Calculated properties

- Sn2SiGe in #186: AM05 (remark: doubtful: it includes the strain energy of another functional's geometry) energy of mixing from SnGe and SnSi in the P63/mmc structure 6.183 meV/atom
- Sn4SiGe3 in #156: MACE-MPA-0 (machine-learned potential) energy of mixing from SnGe and SnSi in the P63/mmc structure 3.652 meV/atom
- Sn4Si3Ge in #156: PBEsol energy of mixing from SnGe and SnSi in the P63/mmc structure 2.992 meV/atom